According to r2SCAN+SOC, electrons in PtGeS3 [C2/m] has a highest power factor over relaxation time (600 K) of 30 ×10¹⁰ W/(m K² s) and a highest power factor over relaxation time (900 K) of 48 ×10¹⁰ W/(m K² s).
According to HSE06, a Li(Cd) center in B1 CdO (remark: further charges may be stable) has a transition level above valence band (+1/-1) of 0.14 eV and a transition level below conduction band (+1/-1) of 0.76 eV.
At the r2SCAN+rVV10 level, the 197Au nuclear gamma resonance (NGR) spectrum of orthorhombic BaLaAuSeS2 [Cmcm] shows a quadrupole splitting (Au) of -1.56 mm/s, a field gradient Vzz (Au) of -13.0 ×10²¹ V/m² and a field gradient's asymmetry (Au) of 0.91.
At the r2SCAN level, tetragonal CuIn4 [P4/mmm] shows an energy above hull of 34 meV/atom.
At the r2SCAN level, Ba3PtIn [C2/m] shows a field gradient Vzz (Pt) of -5.00 ×10²¹ V/m² and a field gradient's asymmetry (Pt) of 0.79.
According to r2SCAN+SOC, V2CoIr9 [P4/mmm] has an orbital moments (spins along c, Co) of 0.098 μB.
According to r2SCAN+rVV10 with HSE06 band edges, a Te(i) center in rhombohedral Sn3TeSe8 [R-3m] (under the most favorable growth conditions for the defect) (remark: further charges may be stable) has a formation energy with Fermi level in mid gap of 0.79 eV.
According to r2SCAN with HSE06 band edges, vanadium replacing Zr in monoclinic ZnZrNb2O8 [P2] (under the most favorable growth conditions for the defect) has a formation energy with Fermi level in mid gap of 0.36 eV.
According to r2SCAN with HSE06 band edges, P on O's site in Ba3(BO3)P [P63/mmc] (in the growth that favours it most) (remark: further charges may be stable) has a formation energy with Fermi level in mid gap of 1.75 eV.
According to r2SCAN+rVV10, PdS2/BiTeI bilayer has an interface dipole of 0.049 eV.
At the r2SCAN level, the 193Ir Mössbauer spectrum of LaIrSn3 [I4mm] shows a quadrupole splitting (Ir) of -1.33 mm/s, a field gradient Vzz (Ir) of -8.59 ×10²¹ V/m² and a field gradient's asymmetry (Ir) of 0.00.
According to r2SCAN+SOC, electrons in β-Ca2SiO4 [P21/c] has a Seebeck coefficient at 600 K (doping 1e+21 per cm³) of -23 μV/K.